Computed values

Compound	Space group	System	Functional	Theoretical smallest direct gap [eV]
Ba3 O9 Sn2 Zr1	P4/mmm	+2.4% biaxial strain in (001), no Poisson relaxation	PBE0@PBE	3.331
Ag2 As1 O6 Ta1	R-3	-	r2SCAN	2.272